Formula  Space group  Case  Functional  Result
ZrTiS6  Pm  -  r²SCAN+rVV10  Zr root mean square displacement (1D RMSD) at 0 K 0.036 angstrom; Ti root mean square displacement (1D RMSD) at 0 K 0.043 angstrom; S root mean square displacement (1D RMSD) at 0 K 0.053 angstrom
Al2O3  C2/m, #12  free carriers (electrons)  r²SCAN with spin–orbit coupling  600 K Seebeck coefficient when doped to 1e+18 carriers per cubic centimeter -475 uV/K; 600 K Seebeck coefficient when doped to 1e+19 carriers per cubic centimeter -280 uV/K; 600 K Seebeck coefficient when doped to 1e+20 carriers per cubic centimeter -111 uV/K